crystal; system; functional; remark; initial-state part of BE(Sn 3d5/2) − BE(substrate Sn 3d5/2) [eV]
bare rutile-phase SnO2 (110) substrate; "surface Sn atom (bonded to 5 O, and to Cl of the adsorbate; 1.3 Å below the adsorbate-free surface's top heavy atom) beside reacted SiMe3Cl (split into C3H9Si (on O) and Cl (on Sn)), coverage 0.78 per nm²"; r2SCAN ΔSCF on r2SCAN+rVV10 geometries; "its lab check passed, but had no case like this; other products may be lower"; 0.14